Within r2SCAN, the (110) face of La<sub>2</sub>AuP<sub>2</sub>O (space group C2/m) (11.9 Å thick) is found to have an average nearest-neighbour interatomic distance of 2.347 Å, a vertical distance between the film's topmost and bottommost nuclei of 10.71 Å and a shortest interatomic distance of 2.181 Å.